sapphire (aluminium oxide), Cu_i-La_Al, charge +3, spin 1, about C1 symmetry, nucleus: Al with 6 O at 1.80 to 1.98 Å and 1 Cu at 2.27 Å, 2.27 Å from the atom with the most spin / DD-PBE0 on HSE06 geometries / quadrupole coupling eQVzz/h of ²⁷Al -1.00 MHz / net spin on the atom (in its Voronoi cell) -0.007 electrons